[transition-state theory on rev-vdW-DF2//r²SCAN+rVV10] bare Ru(0001), reaction Co(CO)3(NO) → Co(CO)2(NO)* + CO*, 1.01 nm² cell, gas at 10 Pa (remark: this method missed its lab check on sticking probabilities; the product can fall back, so it assumes a further step that takes 1 s; the saddle may be that of another motion): lg(r_net / s⁻¹) per site, competing pathways excluded, T = 150 °C = 2.2, lg(r_net / s⁻¹) per site, competing pathways excluded, T = 250 °C = 2.0, lg(r_net / s⁻¹) per site, competing pathways excluded, T = 350 °C = 1.9, lg(r_net / s⁻¹) per site, competing pathways excluded, T = 450 °C = 1.8